DFT results

GaInP2 in P3m1 was studied in PBEsol, where its volume equals 23 Å³/atom. AlLuO3 in R-3c was studied in PBE, where its volume equals 10 Å³/atom. Within r2SCAN, Sc2AlN3 in C2/m is found to have a volume of 10 Å³/atom. Within LDA, In2SeS in P4/mmm is found to have a volume of 23 Å³/atom.